CF on mono-H-terminated Si(100)-(2×1), both dimer atoms carrying one H each (coverage 0.85 per nm², reacted: its C on 2 Si, inserted into a surface bond, and in the surface 1 Si-Si bond opened) was studied in r2SCAN+rVV10, where its shortest bond length between an C atom of the adsorbate and an Si atom of the surface equals 1.87 Å. Within PBE0-D3(BJ)//ωB97X-D3(BJ), the Si⁻ + OH channel in DEA to Si(OH) in the gas phase (remark: not checked against measurements) is found to have a reaction threshold energy from thermochemistry at 0 K of 3.51 eV. AlClF2 adsorbed on Al-terminated Al3Ta(110) was studied in RPBE//rev-vdW-DF2 (remark: the same calculation in rev-vdW-DF2 missed its lab check), where its binding energy to the surface (negative if bound) equals -1.75 eV and its ΔE_f [Al(s), HCl(g), HF(g), H2(g) reference] equals -5.07 eV. Al(C2H5)Cl2/Al3Ti(110) (Al-terminated) was studied in detailed balance with unit sticking on rev-vdW-DF2 (remark: this method missed its lab check on binding energies), where its log10 k_des (s⁻¹) at 200 °C equals -1.3, its log10 k_des (s⁻¹) at 300 °C equals 2.0 and its log10 k_des (s⁻¹) at 400 °C equals 4.2. the CH3N(C)CH2* → CH2N(C)CH2* + H* step on the Ni-terminated δ-Ni2Si(100) slab (axes b < a < c) was studied in harmonic transition-state theory on rev-vdW-DF2 (remark: this method missed its lab check on barriers), where its log10 of the rate constant of the forward reaction in s⁻¹ at 200 °C equals 4.4, its log10 of the rate constant of the forward reaction in s⁻¹ at 300 °C equals 5.8, its log10 of the rate constant of the forward reaction in s⁻¹ at 400 °C equals 6.8 and its log10 of the site-normalized backward rate constant in s⁻¹ at unit coverages, 300 °C equals 8.6. Within DFT-r2SCAN, an O atom (bonded to 1 In, 1 Ga and 1 Zn; 2.42 Å from the defect) at an O vacancy holding two H (charge +2; as one H on metal and a hydroxyl; the missing O was bonded to 2 In, 1 Ga and 1 Zn; nearest metals Zn at 2.0 Å, Ga at 2.1 Å, In at 2.6 Å, In at 2.7 Å and Ga at 3.3 Å) in InGaZnO4 in a low-density amorphous state at 4.75 g/cm³ (remark: not checked against measurements; a learned potential made the glass; without the cell's charged background, about 0.2 eV higher per unit of positive charge; with the core hole its sign may differ) is found to have an initial-state contribution to the O 1s binding energy shift from the average over O atoms in the defect-free film of 0.15 eV and an O 1s binding energy shift in the initial-state approximation, relative to the same atom without the defect of -0.06 eV. The reaction O-H* + MoCl5 → O-MoCl4* + HCl at a full inhibitor layer of bis(dimethylamino)dimethylsilane (bound by SiMe2(NMe2)2 + H* → SiC4H12N* + C2H7N; 1.4 per nm²), less one molecule per cell, on OH-covered Cu2O(100) (5.6 bridging OH per nm²), a model for native Cu oxide (supercell area of 1.43 nm²) was studied in r2SCAN+rVV10, where its H–Cl distance of the forming or breaking bond in the activated complex equals 1.52 Å, its Mo–O distance of the forming or breaking bond in the activated complex equals 1.97 Å, its O–H distance of the forming or breaking bond in the activated complex equals 1.24 Å and its Mo–Cl distance of the forming or breaking bond in the activated complex equals 3.66 Å. Within r2SCAN ΔSCF on HSE06 geometries, an O atom (bonded to 2 Si at 1.60 Å with an angle of 156°; 2.9 Å from the defect's centre; 4.6 Å into the amorphous SiO2 from the interface) at an O dangling bond (backed by one Si) with F in place of the O (charge 0; 5.4 Å into the amorphous SiO2 from the interface) in a stack of SiO2 on (001) silicon (model 3) (remark: atoms' shifts narrowly missed their lab check; one small model of the interface) is found to have an O 1s binding energy shift relative to the average inside the defect-free amorphous SiO2 of -0.11 eV.